Simulation summary

crystal, system, theory, remark, result
amorphous Al2O3 with 7.2 OH per nm², "reaction C4H12NSi* + H2 → C4H13NSi + H* at a full inhibitor layer of bis(dimethylamino)dimethylsilane (bound by SiMe2(NMe2)2 + H* → SiC4H12N* + C2H7N; 1.8 per nm²), 1.11 nm² cell, gas at 10 Pa", transition-state theory on r²SCAN+rVV10, this method missed its lab check on layers' densities and losses; one patch of a glass that a learned potential made; the slab has a lower form; with estimated vibrations, "log10(net TOF / s⁻¹) at 150 °C, without competing reactions -25.7; log10(net TOF / s⁻¹) at 250 °C, without competing reactions -20.1; log10(net TOF / s⁻¹) at 350 °C, without competing reactions -16.2; log10(net TOF / s⁻¹) at 450 °C, without competing reactions -13.4"
bare Cu(111) surface, "reaction RuO4 → RuO3* + O* at a full inhibitor layer of CF3COOH (bound by CF3COOH → C2O2F3* + ½ H2; 6.1 per nm²), less one molecule per cell,, in-plane cell area 1.48 nm², pressure of the gas 10 Pa", transition-state theory on r²SCAN+rVV10, "not checked against measurements; the inhibitors move aside, over an unknown barrier; the product can fall back, so it assumes a further step that takes 1 s; with estimated vibrations", "log10(net TOF / s⁻¹) at 150 °C, without competing reactions -7.4; log10(net TOF / s⁻¹) at 250 °C, without competing reactions -5.8; log10(net TOF / s⁻¹) at 350 °C, without competing reactions -4.8"